Computed values

- amorphous InGaZnO4 of low density (5.53 g/cm³), O atom (bonded to 1 In, 1 Ga and 1 Zn at 1.83 to 2.10 Å), defect-free, quenched sample 6: HSE06 on r²SCAN geometries (remark: such values missed their lab check; a learned potential made the glass) electric quadrupole coupling constant C_Q of the O-17 nucleus 5.39 MHz